Computed values

When the adsorbed product of the step O-H* + CrO2Cl2 → O-CrO2Cl* + HCl on α-cristobalite SiO2(101) slab with single (Q3) silanols at a coverage of 4.9 nm⁻² (surface coverage 0.61 nm⁻²) is calculated with r²SCAN on r²SCAN+rVV10 geometries (remark: the product may have lower forms), the change in the vacuum energy level from the adsorbate-free to the adsorbate-covered surface is -0.06 eV. When the adsorbed product of the step O-H* + WF6 → O-WF5* + HF on AlN(10-10) with 1 ML of OH on Al and 1 ML of H on N (1 ML = one per top-layer atom of that element) (surface coverage 1.08 nm⁻²) is calculated with r²SCAN on r²SCAN+rVV10 geometries (remark: the surface is metastable, as it has a lower form; the product may have lower forms), the change in the vacuum energy level from the adsorbate-free to the adsorbate-covered surface is 0.87 eV. We ran r²SCAN on r²SCAN+rVV10 geometries on intact adsorbed SnCl2 on hydroxylated α-Al2O3(0001) surface with 15.3 bridging OH groups per nm² (surface coverage 0.73 nm⁻²) and found that its change in the vacuum energy level from the adsorbate-free to the adsorbate-covered surface is 1.25 eV. We ran r²SCAN on r²SCAN+rVV10 geometries on intact adsorbed Hf(NMe2)4 on C-type (bixbyite) In2O3(111) without adsorbates (surface coverage 0.56 nm⁻²) and found that its change in the vacuum energy level from the adsorbate-free to the adsorbate-covered surface is -0.66 eV. We ran r²SCAN on r²SCAN+rVV10 geometries on intact adsorbed HF on OH-terminated m-ZrO2(-111) (4.5 bridging OH nm⁻²) (surface coverage 0.75 nm⁻²) (remark: at best metastable, as a reacted form is lower) and found that its change in the vacuum energy level from the adsorbate-free to the adsorbate-covered surface is -0.04 eV. We ran r²SCAN on r²SCAN+rVV10 geometries on intact adsorbed H2Se on am-HfO2 with a surface OH concentration of 6.7 per nm² (surface coverage 0.84 nm⁻²) (remark: one small patch, and a learned potential made the glass) and found that its change in the vacuum energy level from the adsorbate-free to the adsorbate-covered surface is 0.01 eV. We ran r²SCAN on r²SCAN+rVV10 geometries on intact adsorbed acetone on bare anatase TiO2(101) (coverage 0.86 per nm²) and found that its change in the vacuum energy level from the adsorbate-free to the adsorbate-covered surface is -1.11 eV. When intact adsorbed TaF5 on Si(111) with a full monolayer of H, one bound to each top Si atom (surface coverage 0.87 nm⁻²) is calculated with r²SCAN on r²SCAN+rVV10 geometries, the change in the vacuum energy level from the adsorbate-free to the adsorbate-covered surface is 0.39 eV. When intact adsorbed Mo(CO)6 on bare MgO(100) (coverage 0.71 per nm²) is calculated with r²SCAN on r²SCAN+rVV10 geometries (remark: a bond of the surface opens), the change in the vacuum energy level from the adsorbate-free to the adsorbate-covered surface is 1.02 eV.